When Fe2PdPt5 [I4/mmm] is calculated with DFT-PBEsol (remark: not the ground state), the excess enthalpy over a mechanical mixture of Pm$\bar{3}$m FePd$_3$ and Pm$\bar{3}$m FePt$_3$ is -7.562 meV/atom and the highest Γ-point phonon frequency of the simulation cell is 236.3 cm-1.